{"formula": "amorphous Ge50S45Se5", "xc": "r²SCAN with HSE06's shift", "remark": "a learned potential made the glass", "refractive index at 1550 nm": 3.225}
{"formula": "amorphous Se0.72P0.15Te0.13", "xc": "r²SCAN with HSE06's shift", "remark": "a learned potential made the glass", "refractive index at 1550 nm": 3.034}
{"formula": "amorphous Sb0.4S0.32Te0.28", "xc": "r²SCAN with HSE06's shift", "remark": "a learned potential made the glass", "refractive index at 1550 nm": 3.785}
{"formula": "amorphous As0.41Te0.3Ge0.29", "xc": "r²SCAN with HSE06's shift", "remark": "a learned potential made the glass", "refractive index at 1550 nm": 4.366}